Simulation summary

Cs2Ag2TiS4 (P4_2/mcm) by DFT-r2SCAN (remark: doubtful: it includes the strain energy of another functional's geometry) → formation energy from the elements -1.19 eV atom⁻¹
TiSiC2 (P6_3mc) by PET-MAD-S 1.6 (machine-learned potential) → formation energy from the elements -0.23 eV atom⁻¹
KBe2BO3F2 (R32), started as R32 by SevenNet-0 (machine-learned potential) → formation energy from the elements -2.87 eV atom⁻¹
WSSe (P-3m1) by DFT-r2SCAN (remark: doubtful: it includes the strain energy of another functional's geometry) → formation energy from the elements -0.73 eV atom⁻¹
Sn3SiO8 (Pmmm) by DFT-PBE → formation energy from the elements -1.71 eV atom⁻¹
Ba2MnTaO6 (P4/mmm) by revTPSS (remark: doubtful: it includes the strain energy of another functional's geometry) → formation energy from the elements -2.74 eV atom⁻¹
LiMgPt4 (P-6) by SevenNet-0 (machine-learned potential) → formation energy from the elements -0.55 eV atom⁻¹
Ga2AlP2Sb (Imm2) by DFT-PBEsol → formation energy from the elements -0.28 eV atom⁻¹
TiNbGe2 (Pmm2) by PET-OMat-S (machine-learned potential) (remark: doubtful: it relaxed to a cell whose proportions differ from the given one's by over 8%) → formation energy from the elements -0.35 eV atom⁻¹
CrFePt3Ni3 (P-4m2) by DFT-PBE → formation energy from the elements -0.17 eV atom⁻¹
Ba2SrHf3O9 (P-3m1) by r²SCAN+rVV10 (remark: doubtful: it includes the strain energy of another functional's geometry) → formation energy from the elements -3.78 eV atom⁻¹
CuYS2 (Pnma) by optB88-vdW (remark: doubtful: it includes the strain energy of another functional's geometry) → formation energy from the elements -1.51 eV atom⁻¹
SnSi5Ge6 (Cm) by PET-OMAD-S (machine-learned potential) → formation energy from the elements 0.03 eV atom⁻¹
GeSi3C4 (Cm) by DFT-PBEsol → formation energy from the elements 0.56 eV atom⁻¹
TlAlPAs (R3m) by DFT-r2SCAN (remark: doubtful: it includes the strain energy of another functional's geometry) → formation energy from the elements -0.22 eV atom⁻¹
Mo3N2 (R-3m) by PET-MAD-S 1.6 (machine-learned potential) → formation energy from the elements -0.20 eV atom⁻¹
AgAlHf2O6 (P4/mmm) by DFT-PBE (remark: doubtful) → formation energy from the elements -2.04 eV atom⁻¹
TaSnTe4 (P2/m) by r²SCAN+rVV10 (remark: doubtful: it includes the strain energy of another functional's geometry) → formation energy from the elements -0.26 eV atom⁻¹
cubic CsTlCl3 (Fm-3m) by DFT (LDA) → formation energy from the elements -1.48 eV atom⁻¹
GaBP2 (P-4m2) by DFT-PBEsol → formation energy from the elements -0.21 eV atom⁻¹
AsVSe2Te2 (P2/m) by DFT (LDA) (remark: doubtful: it includes the strain energy of another functional's geometry) → formation energy from the elements -0.25 eV atom⁻¹
ZrSi3CGe3 (Pmm2) by PW91 (remark: doubtful: it includes the strain energy of another functional's geometry) → formation energy from the elements 0.09 eV atom⁻¹
BaTaO3 (Pm-3m) by DFT-PBEsol → formation energy from the elements -2.96 eV atom⁻¹
HgSnSe2 (R-3m) by r²SCAN+rVV10 (remark: doubtful: it includes the strain energy of another functional's geometry) → formation energy from the elements -0.29 eV atom⁻¹
TiZrO4 (Cmmm) by DFT-PBEsol → formation energy from the elements -3.28 eV atom⁻¹; vs observed: TiZrO4 (Pbcn): formation enthalpy = -2024.1 kJ/mol (298 K)
InAlGa2N3P (Pm) by RPBE → formation energy from the elements -0.18 eV atom⁻¹
BaSrNb2O6 (P4/mmm) by DFT-r2SCAN → formation energy from the elements -3.16 eV atom⁻¹
B2Al2Sb3As (R3m) by DFT-PBEsol (remark: doubtful: it includes the strain energy of another functional's geometry) → formation energy from the elements 0.33 eV atom⁻¹
Ru2P (Fm-3m) by DFT-PBE → formation energy from the elements -0.30 eV atom⁻¹
RuCo2NiSi4 (R-3m) by SevenNet-0 (machine-learned potential) → formation energy from the elements -0.47 eV atom⁻¹
Ca2PbHfO6 (I4/m) by DFT-PBE → formation energy from the elements -2.50 eV atom⁻¹
KScZr2O6 (P4/mmm) by DFT-PBE → formation energy from the elements -2.88 eV atom⁻¹